compound & theory & remark & nearest-neighbour B_ads–Rh_surf distance [Å] & nearest-neighbour H_ads–Rh_surf distance [Å] & nearest-neighbour C_ads–Rh_surf distance [Å] & nearest-neighbour O_ads–Rh_surf distance [Å] & longest B–H bond in the adsorbed species [Å] & d(B–O) in the adsorbate [Å] \\
\hline
BH2OC(CH3)(CHC(CH3)(O)) adsorbed on Rh(100) & rev-vdW-DF2 & a lower, chelated state may have been missed; some starts fell apart, so it may be short-lived & 2.23 & 1.65 & 2.12 & 2.15 & 1.46 & 1.41 \\